We ran HSE12 on H2MnOCl2(100) (Pnma, #62) (film thickness 8.9 Å) and found that its magnetic moment is 0.8 μB per atom.
We ran r2SCAN+D3(BJ) on Bi substituting for S (site 4 of 4) in 6R-TaS2 (R3m) (1 in 16) and found that its substitution energy is 2.4 eV.